First-principles data

Task: estimate the DFT (PBE) result for the (0 1 0) face of orthorhombic Ta4V (space group #69) (t_film = 9.2 Å).
Answer: electron work function 4.34 eV